NH2/NH-terminated β-Si3N4(0001) with 6.0 NH2 nm⁻² and 6.0 NH nm⁻², N atom (in ClH7HfN3Si; bonded to 2 H and Hf; accepting an H bond from N) of the adsorbed product of the step Hf-N-H* + SiH2Cl2 → Hf-N-SiH2Cl* + HCl (earlier: HfCl4 binds at N-H and loses Cl as HCl, then NH3 replaces the grafted group's Cl with NH2, releasing HCl (three times)), coverage = 0.67/nm2 by PBEsol ΔSCF on r2SCAN+rVV10 geometries (remark: its lab check passed, but had no case like this; the product may have lower forms) => N 1s XPS peak position on a binding-energy scale zeroed at the adsorbate-free surface's vacuum level and calibrated with one measured line 401.31 eV, N 1s core-level shift with respect to the substrate line 0.76 eV
TMS-functionalized α-cristobalite SiO2(101) with 2.4 O-TMS and 2.4 OH per nm², N atom (in N2O; bonded to N, and to C of the surface; accepting an H bond from O) of reacted N2O (turned into CH3N2O (with CH3 from the slab, on Si)), coverage = 0.61/nm2 by HSE06 ΔSCF on r2SCAN+rVV10 geometries (remark: its lab check passed, but had no case like this; one of several forms of this termination; other products may be lower; less sure, as electrons probably drifted into a level that the hole pulls down) => N 1s XPS peak position on a binding-energy scale zeroed at the adsorbate-free surface's vacuum level and calibrated with one measured line 405.30 eV